DFT results

r2SCAN+rVV10 run on C at the Rh(111)/bilayer graphene coincidence interface, one solute atom per 0.81 nm², matched at 13:16 surface cells, rotated by 13.9°, graphene strained by -1.6% and -1.6% (remark: not checked against measurements; an idealized interface, with no sites tried inside the graphene) finished: lowest segregation energy, referenced to an interstitial site in bulk Rh (negative values favour segregation) = -0.46 eV
DFT-PBEsol run on C at the coincidence interface of Rh(111) with N-terminated wurtzite AlN(000-1), one solute atom per 0.75 nm², matched at 4:3 surface cells, rotated by 30°, AlN strained by -0.1% and -0.1% (remark: not checked against measurements; an idealized interface, with no sites tried inside the AlN) finished: lowest segregation energy, referenced to an interstitial site in bulk Rh (negative values favour segregation) = -0.28 eV
DFT-r2SCAN run on B at the coincidence interface of Rh(111) with bcc Ta(110), one solute atom per 0.75 nm², matched at 6:5 surface cells, rotated by 19.5°, Ta strained by -0.4% and -2.4% (remark: not checked against measurements; an idealized interface, with no sites tried inside the Ta) finished: lowest segregation energy, referenced to an interstitial site in bulk Rh (negative values favour segregation) = -0.25 eV
DFT-PBEsol run on N segregated to the coincidence interface between Rh(111) and TiN(001), one solute atom per 1.00 nm², matched at 16:11 surface cells, rotated by 4.3°, TiN strained by 2.4% and -0.8% (remark: not checked against measurements; an idealized interface, with no sites tried inside the TiN) finished: lowest segregation energy, referenced to an interstitial site in bulk Rh (negative values favour segregation) = -0.84 eV
RPBE run on C at the Σ5 (310)[001] symmetric tilt grain boundary in fcc Rh, one solute atom per 0.91 nm² (remark: the same calculation in r2SCAN missed its lab check) finished: lowest segregation energy, referenced to an interstitial site in bulk Rh (negative values favour segregation) = -0.71 eV
DFT-r2SCAN run on H at the Rh/SiO₂ coincidence phase boundary, (111) plane of Rh against the O-terminated (0001) plane of α-quartz SiO₂, most stable interstitial site, one solute atom per 0.81 nm², matched at 13:4 surface cells, rotated by 13.9°, SiO2 strained by -1.5% and -1.5% (remark: not checked against measurements; an idealized interface, with no sites tried inside the SiO2) finished: E_seg vs. interstitial solute in bulk Rh (E_seg < 0: segregation favored) = -1.25 eV
DFT-r2SCAN run on C at the coincidence interface of Rh(111) with N-terminated WC-type TaN(0001), one solute atom per 1.00 nm², matched at 16:13 surface cells, rotated by 13.9°, TaN strained by 1.5% and 1.5% (remark: not checked against measurements; an idealized interface, with no sites tried inside the TaN) finished: lowest segregation energy, referenced to an interstitial site in bulk Rh (negative values favour segregation) = -0.28 eV
DFT-PBEsol run on interfacial C in coherently matched Rh(111)/Ru(0001), one solute atom per 0.75 nm², matched at 1:1 surface cells, rotated by 0°, Ru strained by -0.6% and -0.6% (remark: not checked against measurements; an idealized interface, with no sites tried inside the Ru) finished: lowest segregation energy, referenced to an interstitial site in bulk Rh (negative values favour segregation) = -0.07 eV